First-principles data

Calculations on the Rb4Bi3SbF16(0 1 1) surface (space group P1, triclinic) with DFT-PBEsol yield a surface energy of 0.2 J/m2.
Calculations on the (102) surface of Ta2Nb4PtAl (space group Pmmm) with DFT-r2SCAN yield a surface energy of 2.6 J/m2.
With DFT-r2SCAN, we obtain for the Sc4AlP5(3 1 0) surface (space group I4/m, tetragonal) a surface energy of 0.7 J/m2.
Calculations on the BeAl3As3Se(2 3 0) surface (space group Pmn2_1, orthorhombic) with DFT-r2SCAN yield a surface energy of 0.6 J/m2.
With DFT-r2SCAN, we obtain for the Sc2Ni2GeTe(1 1 0) surface (space group I-42d, tetragonal) (spin-restricted) a surface energy of 1.5 J/m2.
With DFT-r2SCAN, we obtain for the chalcopyrite BeSnAs2(1 1 6) surface (space group I-42d, tetragonal) a surface energy of 0.9 J/m2.
With DFT-r2SCAN, we obtain for the (10-11) surface of Zr3Nb2Ge3 (space group P63/mcm) a surface energy of 2.1 J/m2.
Calculations on the (013) surface of La2RuN3 (space group Immm) with r2SCAN+rVV10 yield a surface energy of 1.6 J/m2.
With DFT-r2SCAN, we obtain for the Li6Ag3Sn(1 0 5) surface (space group P4/mmm, tetragonal) a surface energy of 0.6 J/m2.
Calculations on the CsCuScTe3(0 1 1) surface (space group Cmcm, orthorhombic) with r2SCAN+rVV10 yield a surface energy of 0.4 J/m2.
With DFT-r2SCAN, we obtain for the Mg2SiTe4(1 0 2) surface (space group I-4, tetragonal) a surface energy of 0.4 J/m2.
With r2SCAN+rVV10, we obtain for the Sc2Mg2O(1 1 0) surface (space group Fd-3m, cubic) a surface energy of 1.2 J/m2.
With r2SCAN+U, we obtain for the TiNb4V3O10(2 0 1) surface (space group C2/c, monoclinic) a surface energy of 2.0 J/m2.
With DFT (LDA), we obtain for the ErHg2In(1 1 1) surface (space group Fm-3m, cubic) a surface energy of 0.7 J/m2.
Calculations on the Hg5CdS6(1 1 -1) surface (space group C2, monoclinic) with DFT-r2SCAN (remark: may be polar) yield a surface energy of 0.3 J/m2.
Calculations on the (111) surface of CdCrTe2 (space group I-42d) with DFT-r2SCAN yield a surface energy of 0.3 J/m2.
Calculations on the WRe(2 1 1) surface (space group P4/nmm, tetragonal) with DFT-r2SCAN yield a surface energy of 3.6 J/m2.
Calculations on the TiSi3C4(11-20) surface (space group P3m1, trigonal) with DFT-r2SCAN yield a surface energy of 2.3 J/m2.
Calculations on the ilmenite-type MgSiO3(10-11) surface with DFT-r2SCAN yield a surface energy of 1.3 J/m2.
Calculations on the CsCuMgTe3(1 0 0) surface (space group Cmcm, orthorhombic) with r2SCAN+rVV10 yield a surface energy of 0.2 J/m2.
With DFT-r2SCAN, we obtain for the LaGdAl2O6(10-14) surface (space group R32, rhombohedral) a surface energy of 1.5 J/m2.
With DFT (LDA), we obtain for the Pd5Zn2(1 1 0) surface (space group I4/mmm, tetragonal) a surface energy of 1.9 J/m2.
With DFT-r2SCAN, we obtain for the CoBO3(1 0 1) surface (space group Ama2, orthorhombic) (remark: may be polar) a surface energy of 0.8 J/m2.
With r2SCAN+rVV10, we obtain for the Ba2LaAg5Se6(1 0 -1) surface (space group C2/m, monoclinic) a surface energy of 0.6 J/m2.